Simulation summary

| crystal | space group | method | net magnetic moment μ [μ_B/atom] |
|---|---|---|---|
| Tl2Hg3Ge2Te8 | P222, #16 | r2SCAN+rVV10 | 0.00 |
| cobalt(III) sulfide (Co2S3) | C2/m, #12 | r2SCAN | 0.00 |
| Li2TiGeO5 | P4/nmm | r2SCAN | 0.00 |
| Heusler Ni2NbAl | - | PBE | 0.00 |